At the r²SCAN level, monoclinic Rb2Cu2TeS (P21/m, monoclinic) shows a net magnetic moment μ of 0.00 μB/atom.

At the r2SCAN+rVV10 level, orthorhombic LiGaSn2O6 (Pnn2, orthorhombic) shows a net magnetic moment μ of 0.00 μB/atom.

At the r2SCAN+U+rVV10 level, Ni6Mo2Sb2O17 (R32) (remark: the magnetic order is undecided) shows a net magnetic moment μ of 0.15 μB/atom.

At the r2SCAN+rVV10 level, ZnAs2O4 (P21/c) shows a net magnetic moment μ of 0.00 μB/atom.

According to GGA-PBEsol, hexagonal Ta2C (P63mc, hexagonal) has a net magnetic moment μ of 0.00 μB/atom.

At the revTPSS level, monoclinic KHf4Nb2N9 (C2/m, monoclinic) shows a net magnetic moment μ of 0.00 μB/atom.

According to r2SCAN+rVV10, Y3CoSi5 (P-62m) (remark: the magnetic order is undecided) has a net magnetic moment μ of 0.00 μB/atom.

According to HSE, melilite-type Ba2MgSi2O7 has a net magnetic moment μ of 0.00 μB/atom.

At the r2SCAN+U level, rhombohedral MgNiTi2O6 (R3, rhombohedral) shows a net magnetic moment μ of 0.00 μB/atom.

According to r²SCAN, monoclinic Hf4O7(TeO3) (P21, monoclinic) has a net magnetic moment μ of 0.00 μB/atom.

At the r2SCANh level, hexagonal Ca5V3O13 (P63/m, hexagonal) shows a net magnetic moment μ of 0.00 μB/atom.

At the r2SCAN+rVV10 level, monoclinic Tl2ZrS3 (P21/m, monoclinic) shows a net magnetic moment μ of 0.00 μB/atom.

At the r2SCANh level, orthorhombic YAcN2 (Pna21, orthorhombic) shows a net magnetic moment μ of 0.00 μB/atom.

According to r2SCAN+rVV10, tetragonal Sr4SbTe2Br (I4/mmm, tetragonal) has a net magnetic moment μ of 0.00 μB/atom.

At the HSE level, Ga5Al4SbAs6P2 (Imm2) shows a net magnetic moment μ of 0.00 μB/atom.

According to GGA-PBEsol, tetragonal TiSn3 (P42/mnm, tetragonal) has a net magnetic moment μ of 0.00 μB/atom.

According to r²SCAN, orthorhombic TaW2Ga2B4 (Immm, orthorhombic) has a net magnetic moment μ of 0.00 μB/atom.

According to r²SCAN, tetragonal HoSe2 (P4/nmm, tetragonal) (remark: 4f moments left out) has a net magnetic moment μ of 0.00 μB/atom.

According to HSE, orthorhombic AgMgAlS3 (C2221, orthorhombic) has a net magnetic moment μ of 0.00 μB/atom.

At the r2SCAN+rVV10 level, orthorhombic ZnBe3Se4 (Pmm2, orthorhombic) shows a net magnetic moment μ of 0.00 μB/atom.

According to HSEsol, monoclinic Li2CdGeO4 (P21, monoclinic) has a net magnetic moment μ of 0.00 μB/atom.

At the r²SCAN level, MgIr2P2 (I4/mmm) shows a net magnetic moment μ of 0.00 μB/atom.

At the r²SCAN level, Sc5HfSe8 (Immm) shows a net magnetic moment μ of 0.00 μB/atom.

At the r²SCAN level, cubic B3AsO6 (Pa-3, cubic) shows a net magnetic moment μ of 0.00 μB/atom.

At the r²SCAN level, hexagonal HfNb3S6 (P6322, hexagonal) shows a net magnetic moment μ of 0.09 μB/atom.

According to r2SCAN+rVV10, V3O2Te4 (C2/m) (remark: the magnetic order is undecided) has a net magnetic moment μ of 0.60 μB/atom.

According to r²SCAN, orthorhombic PdZn2 (Fddd, orthorhombic) has a net magnetic moment μ of 0.00 μB/atom.

According to r2SCAN+U+rVV10, monoclinic NaCaPbBiMn6O16 (Pm, monoclinic) (remark: the magnetic order is undecided) has a net magnetic moment μ of 0.69 μB/atom.

According to r2SCANh, triclinic Ba24Mo7SeO48 (P-1, triclinic) has a net magnetic moment μ of 0.00 μB/atom.

At the r²SCAN level, orthorhombic CoNi15Cu4 (Cmme, orthorhombic) shows a net magnetic moment μ of 0.62 μB/atom.

According to r2SCAN+U, monoclinic Mg3W2O10 (C2/c, monoclinic) has a net magnetic moment μ of 0.00 μB/atom.

According to r²SCAN, rhombohedral GaIrO3 (R-3, rhombohedral) has a net magnetic moment μ of 0.00 μB/atom.